{"formula": "orthorhombic Pb2TiVO6", "sg": "Pmm2", "xc": "r2SCAN+DMFT at 600 K with no U on the anions", "photon energy at which an insulator's DMFT absorption coefficient reaches 5 μm⁻¹ [eV]": 1.7, "α_sol (200 nm insulator film, DMFT) [%]": 31, "α(633 nm) from DMFT [per μm]": 2.7, "R(633 nm) from DMFT [%]": 18}